First-principles data

When the tetragonal Ag1 I1 O4 (110) surface (I$\bar{4}$2m) (t$_{film}$ = 14.7 Å) is calculated with DFT (PBE), the electron affinity is 6.53 eV.
When the (10-10) surface of TiSiC2 (P63mc) (13.8 Å film) is calculated with DFT (PBE), the electron affinity is 2.99 eV.
When the (110) surface of AlN (F-43m) (12.4 Å film) is calculated with PBE+D3, the electron affinity is 2.94 eV. As measured, AlN (wurtzite, P63mc) has an electron affinity of 1.9 eV (298 K).
We ran WC on a (110) film of InP (about 13 Å thick) and found that its electron affinity is 4.30 eV.
When the ilmenite NaBiO$_{3}$ (11$\bar{2}$0) surface (R$\bar{3}$) (t$_{film}$ = 8.4 Å) is calculated with r2SCAN meta-GGA, the electron affinity is 5.84 eV.
When a sheet of Bi3SbSe3Te3 (Pm) (2 layers) is calculated with r²SCAN+D3(BJ) (remark: doubtful), the electron affinity is 4.96 eV.
We ran HSEsol on the (001) surface of rutile SnO2 (P42/mnm) (8.0 Å film) and found that its electron affinity is 5.61 eV. Experiment gives SnO2 (P42/mnm) an electron affinity of 4.8 eV.
We ran DFT-LDA on the rock-salt CsCl (001) surface (Fm$\bar{3}$m) (t$_{film}$ = 3.5 Å) and found that its electron affinity is 1.30 eV.
We ran HSE06@PBE on the (0001) surface of In2S3 (R-3c) (8.7 Å film) and found that its electron affinity is 4.73 eV.
We ran r2SCAN meta-GGA on the monoclinic In1 N2 Sc1 (010) surface (C2/m) (t$_{film}$ = 8.1 Å) and found that its electron affinity is 4.07 eV.
When the orthorhombic Ge3 Si2 Sn1 (100) surface (Pmn2$_{1}$) (8.1 Å thick hydrogen-passivated film) is calculated with LAK, the electron affinity is 3.08 eV.
We ran DFT (PBE) on the rhombohedral As1 Ga1 In1 Sb1 (11$\bar{2}$0) surface (R3m) (t$_{film}$ = 4.4 Å) and found that its electron affinity is 3.77 eV.